Simulation summary

the reaction MoCp2Cl2(g) + 2 AlH3(N(CH3)3)(g) → Mo(s) + 2 AlCl(g) + 2 N(CH3)3(g) + 5/2 CH2CHCCH(g) + 3 H2(g) was studied in optB88-vdW//rev-vdW-DF2 (remark: this method missed its lab check, putting depositions too far uphill), where its electronic reaction energy ΔE_r equals 7.23 eV, its reaction Gibbs energy at 200 °C with all gaseous species at partial pressures of 1 bar equals 1.76 eV, its reaction Gibbs energy at 300 °C with all gaseous species at partial pressures of 1 bar equals 0.72 eV and its reaction Gibbs energy at 400 °C with all gaseous species at partial pressures of 1 bar equals -0.32 eV.

Co/Ru(0001) (single Co adatom, 0.25 ML O) was studied in transition-state theory on r²SCAN+rVV10 (remark: not checked against measurements; functionals disagree on its spin; the slab's magnetism may be an artefact; the added element's arrangement is assumed), where its hopping rate per path in the easiest direction at 25 °C equals 9.8e+09 s⁻¹, its hopping rate per path in the easiest direction at 100 °C equals 2.9e+10 s⁻¹ and its hopping rate per path in the easiest direction at 250 °C equals 9.9e+10 s⁻¹.

the formation of [Mo(C4H4O6)(H2O)3]⁺ from [Mo(H2O)6]³⁺ and C4H4O6²⁻ in aqueous solution with release of 3 H2O (ligand, in any protonation state: L-tartrate) was studied in PBE0-D3(BJ)/SMD//B3LYP-D4 with no outer waters (remark: the same calculation in ωB97M-V/SMD missed its lab check; the method's mean absolute error on like measurements is 10.0 log units), where its common logarithm of the equilibrium binding constant at 25 °C equals 18.9.

Within rev-vdW-DF2//r²SCAN+rVV10, the etch step *TaBr + *Br → TaBr2(g) (the Ta is an adatom, and takes Br from the terrace) on Ta(110) with 0.8 Br per nm² on its terrace (1.23 nm² cell) (remark: not checked against measurements; the open-shell product is less sure) is found to have an E_des of the gaseous product of 5.98 eV.